Calculated properties

When a Si atom (bonded to 3 C at 1.87 to 1.98 Å; 1.9 Å from the defect's centre; 3.1 Å into the 4H-SiC from the interface at the Si face (0001) of 4H-SiC) at a C vacancy (charge 0; 1.3 Å into the 4H-SiC from the interface at the Si face (0001) of 4H-SiC) in a stack of SiO2/4H-SiC stack with (0001) and (000-1) interfaces is calculated with PBEsol ΔSCF on HSE06 geometries (remark: atoms' shifts narrowly missed their lab check; one small model of the interface; atoms move off their sites; the frozen core made Si's shifts 12% too large in test molecules), the Si 2p core-level shift relative to the same atom in the defect-free structure is -0.54 eV, the Si 2p initial-state shift referenced to the same atom without the defect is -0.18 eV and the final-state contribution to the Si 2p core-level shift relative to the same atom without the defect is -0.36 eV.